Calculated properties

| compound | case | method | remark | defect diffusivity at 100 °C in charge state +1, as log10(D in cm²/s) | defect diffusivity at 200 °C in charge state +1, as log10(D in cm²/s) | defect diffusivity at 300 °C in charge state +1, as log10(D in cm²/s) | defect diffusivity at 400 °C in charge state +1, as log10(D in cm²/s) |
|---|---|---|---|---|---|---|---|
| H interstitial in low-density amorphous InGaZnO4 (5.53 g/cm³) | 168-atom sample no. 7 | HISS + transition-state theory with r2SCAN prefactors | a learned potential made the glass; the activation energy is too high, to judge by measurements | -19.3 | -15.5 | -13.0 | -11.2 |